Simulation summary

We ran PBEsol on HSE06 geometries on germanium at the aluminum position neighboring titanium at the aluminum position in AlN (charge +1, spin 1/2, about Cs symmetry, nucleus: Ti with 4 N at 1.95 to 2.11 Å, part of the defect and with the most spin) (remark: transition-metal guests' couplings missed their lab check; much of the isotropic part may be the PAW potential's error; the orbital term is left out, and may be large) and found that its ⁴⁷Ti Fermi contact term a_iso is 26.3 MHz.
We ran r2SCAN+rVV10 on the reaction Si-O + H2S → Si-SH + H-O of one molecule with one Si-O bond in Si30C10O55H30 supercell representing OSG (SiCOH) with 1 terminal methyl per 3 Si (before the molecule arrives, at one 1.62 Å bond selected for its low-energy transition state, attacked Si coordinated to 4 O, leaving O to 2 Si at 122° to that bond) (remark: the glass is a bond-switching model) and found that its Bader atomic charge Q of the attacked silicon centre is 3.26 e and its Bader charge on the leaving O atom is -1.63 e.